Computed values

* clean C54 TiSi2(001) surface, surface Ti atom (bonded to 8 Si, and to Cl and Sn of the adsorbate; level with the adsorbate-free surface's top heavy atom; one of 2 alike) beside reacted SnCl4 (split into Cl2Sn (on Si and Ti) and 2 × Cl (on Ti)), coverage 0.64 per nm²: RPBE ΔSCF on r²SCAN+rVV10 geometries (remark: its lab check passed, but had no case like this; the thin slab distorts; the surface is metastable, as it has a lower form; other products may be lower) core-level Ti 2p3/2 binding-energy shift (relative to the substrate's own line) 0.73 eV
* hydroxylated anatase TiO2(001) at a terminal OH coverage of 4.7 nm⁻², surface Ti atom (bonded to 6 O; 1.4 Å below the adsorbate-free surface's top heavy atom) beside intact adsorbed HfCl4, coverage 0.78 per nm²: r²SCAN ΔSCF on r²SCAN+rVV10 geometries (remark: its lab check passed, but had no case like this; the real surface's full reconstruction is left out; less sure for a transition metal in a compound) core-level Ti 2p3/2 binding-energy shift (relative to the substrate's own line) -0.40 eV, initial-state part of the Ti 2p3/2 shift (relative to the substrate's own line) -0.71 eV, final-state (screening) part of the Ti 2p3/2 shift (relative to the substrate's own line) 0.31 eV